Simulation summary

one Fe atom on free-standing monolayer graphene with a single-hexagon pore of six missing atoms (where it lands, in a periodic sheet of 66 atoms) was studied in r²SCAN+rVV10, where its work function of the face carrying the atom equals 4.67 eV.
CH₃C(CH₂)CH₂* → TMM* + H* on the Ru(10-15) surface (tmm: trimethylenemethane) was studied in rev-vdW-DF2 (remark: this method missed its lab check), where its activation energy from the adsorbed reactant equals 0.47 eV.